Simulation summary

formula & symmetry & case & theory & remark & e²Qq/h of ¹¹⁵In [MHz] & local spin population from Voronoi analysis [electrons] \\
\hline
c-In2O3 & - & oxygen-site vacancy (VO), charge +1, spin 1/2, about C1 symmetry, nucleus: In with 5 O at 2.08 to 2.19 Å, with the most spin & r2SCAN on HSE06 geometries & probably depends on the cell's size & -173 & 0.102 \\
GaInO4Zn & P2/m & defect pair of a gallium-site vacancy and an oxygen-site vacancy (VGa–VO), Ga and Zn ordered in rows, charge 0, spin 1/2, on the O site with 2 Ga and 2 Zn at a mean 1.99 Å, about C1 symmetry, nucleus: In with 6 O at 2.10 to 2.26 Å, 4.75 Å from the atom with the most spin & DD-PBE0 on HSE06 geometries & - & 198 & 0.000 \\